DFT results

Task: estimate the r2SCAN+rVV10 result for the band of the rock of NH2 bonded to Si (3 modes per cell) at the reacting site before the step N-H* + Si(nPr)Cl3 → N-Si(nPr)Cl2* + HCl on β-Si3N4(0001) with surface densities of 6.0 nm⁻² for NH2 and 6.0 nm⁻² for NH (slab model with a cell area of 1.5 nm²) (remark: such values missed their lab check in r2SCAN+rVV10).
Answer: intensity-weighted band centre (harmonic) 875 cm-1 and ω_harm (D in place of H) 696 cm-1

Task: estimate the r2SCAN result for B on Ge's site next to P on Ge's site in diamond-cubic Ge in Fd-3m (at the measured lattice, charge 0, C3v symmetry, atom: the defect's P, with 1 B and 3 Ge as neighbours).
Answer: largest principal self-force constant with all other atoms frozen 10.7 eV/Å², second-largest eigenvalue of the single-atom Hessian (all other atoms frozen) 10.7 eV/Å² and lowest eigenvalue of the single-atom Hessian (all other atoms frozen) 10.5 eV/Å²